Calculated properties

compound; case; method; remark; reaction energy (from the separated reactants to the separated products) [eV]
bare (110) face of molybdenum; "reaction [C2H5O]* + HfCl4 → Cl* + [C2H5O]HfCl3 at a full inhibitor layer of ethanol (bound by EtOH → C2H5O* + ½ H2; 5.9 per nm²), surface cell area 1.54 nm²"; rev-vdW-DF2//r2SCAN+rVV10; "not checked against measurements; the separated products may be too high"; -0.68